Computed values

With r2SCAN+rVV10, we obtain for GeS3Si in No. 14 a C44 of 19.1 GPa, a C55 of 16.2 GPa, a C66 of 13.6 GPa, a C15 of -2.6 GPa, a C25 of 4.4 GPa and a C35 of -19.6 GPa. With r2SCAN+rVV10, we obtain for BaSeS2 in P-421m a C11 of 73.6 GPa, a C12 of 37.0 GPa, a C13 of 22.0 GPa, a C33 of 67.9 GPa, a C44 of 29.3 GPa and a C66 of 39.2 GPa. With r2SCAN, we obtain for F2La2SSe in No. 99 a C11 of 152 GPa, a C12 of 64.6 GPa, a C13 of 70.9 GPa, a C33 of 122 GPa, a C44 of 45.3 GPa and a C66 of 54.9 GPa. Calculations on Ag4Al2Zn3 in No. 2 with r2SCAN yield a C11 of 163 GPa, a C12 of 74.1 GPa, a C13 of 72.2 GPa, a C22 of 158 GPa, a C23 of 76.9 GPa and a C33 of 181 GPa. With r2SCAN, we obtain for Mg7Pd2Ga2 in C2/m a C11 of 114 GPa, a C12 of 49.8 GPa, a C13 of 32.5 GPa, a C22 of 104 GPa, a C23 of 45.5 GPa and a C33 of 124 GPa. With r2SCAN+rVV10, we obtain for O5PdS2 in No. 63 a C44 of 24.8 GPa, a C55 of 2.0 GPa and a C66 of 3.3 GPa. Calculations on Ag3AlGaZn in No. 11 with r2SCAN yield a C11 of 129 GPa, a C12 of 78.1 GPa, a C13 of 83.7 GPa, a C22 of 121 GPa, a C23 of 67.5 GPa and a C33 of 162 GPa. Calculations on Ca2Ga2Ru in No. 71 with r2SCAN yield a C11 of 94.2 GPa, a C12 of 52.6 GPa, a C13 of 26.6 GPa, a C22 of 79.4 GPa, a C23 of 30.8 GPa and a C33 of 110 GPa.